wurtzite gallium(III) nitride in P6₃mc, hexagonal, substitutional O on the N site neighboring the Ga vacancy, charge 0, spin 1, about Cs symmetry, nucleus: Ga with 4 N at 1.92 to 1.95 Å, 1.92 Å from the atom with the most spin, mean of 2 alike, the higher in isotropic coupling's size of 2 such by DD-PBE0 on HSE06 geometries (remark: the ground state is unsure) => nuclear quadrupole coupling constant (NQCC) of gallium-69 11.0 MHz, integrated spin magnetization in the atom's Voronoi volume -0.005 electrons